| formula | space group | system | theory | remark | result | expt. |
|---|---|---|---|---|---|---|
| ordered In₀.₅Al₀.₅Sb | I4̄2d, no. 122 | In_Sb (q = 0) defect, 32-atom cell, chemical potentials of the pure elements | DFT (PBEsol) | doubtful | E_f 1.3 eV | - |
| Ga3Al2As4Sb | Imm2 | (010) surface, 4.1 Å film | DFT (PBEsol) | - | electron affinity (EA) 3.7 eV | - |
| cadmium selenide | - | thin (110)-oriented layer, around 8 Å in thickness | PBE+SOC | - | electron affinity (EA) 4.7 eV | - |
| fluorite CdF2 | Fm-3m | (111) surface, 19.0 Å film | DFT (PBEsol) | - | ionization energy 8.3 eV | CdF2 (Fm-3m): ionisation energy 11.7 eV (photoemission threshold, Ar-sputtered and annealed surface, UPS) |
| ordered In₀.₅Ga₀.₅S₀.₅Se₀.₅ | - | Cd_In defect in a sheet, 1-in-9 replacement | BLYP+D3 | doubtful | total spin moment ms of the cell 0.000 μ_B; highest spin moment of any atom 0.000 μ_B | - |
| phenacite-type germanium(IV) nitride | - | V_Ge (q = 0) defect, 28-atom supercell, Ge-rich conditions | PET-OMat-S (machine-learned potential) | - | E_f 8.9 eV | - |
| anatase hafnia | I4₁/amd, no. 141 | - | RPBE | doubtful: it includes the strain energy of another functional's geometry | formation enthalpy -3.3 eV per atom | HfO2 (phase not stated): formation enthalpy -271 kcal/mol, or -3.92 eV/atom (298 K) |
| Ca₃La₃Pb₂ | R3̄m, no. 166 | Ca_La (q = 0) defect, 32-atom cell, chemical potentials of the pure elements | PBE+D3 | doubtful: it includes the strain energy of another functional's geometry | E_f 0.2 eV | - |